Au on Si's site next to interstitial Na in diamond cubic Si [Fd-3m] (charge -1, spin 1/2, about C1 symmetry, nucleus: Si with 4 Si at 2.36 to 2.37 Å, 3.84 Å from the atom with the most spin) was studied in DD-PBE0 on HSE06 geometries (remark: the isotropic part lacks core polarization), where its ²⁹Si isotropic hyperfine coupling constant equals -26.1 MHz and its axial component b of the ²⁹Si hyperfine tensor (A∥ = a + 2b) equals -4.11 MHz. Within HSE06, substitutional boron on the silicon site complexed with substitutional aluminum on the silicon site (B$_{Si}$–Al$_{Si}$) in 4H-silicon carbide [P6$_{3}$mc] (4H polytype, charge -1, spin 1/2, on the hexagonal site of Si and the quasi-cubic site of Si, about Cs symmetry, nucleus: Si with 4 C at 1.85 to 1.90 Å, 1.86 Å from the atom with the most spin, mean of 2 alike) (remark: the isotropic part lacks core polarization) is found to have a ²⁹Si isotropic hyperfine coupling constant of 28.2 MHz and an axial component b of the ²⁹Si hyperfine tensor (A∥ = a + 2b) of 0.66 MHz.